Simulation summary

| Formula | Method | Remark | Reaction energy of formation from gaseous CH4 and gaseous H2 [eV] |
|---|---|---|---|
| CH3CCH3/C49-TiSi2(021) (Si-terminated, a < c < b) | RPBE//rev-vdW-DF2 | the same calculation in rev-vdW-DF2 missed its lab check | 3.20 |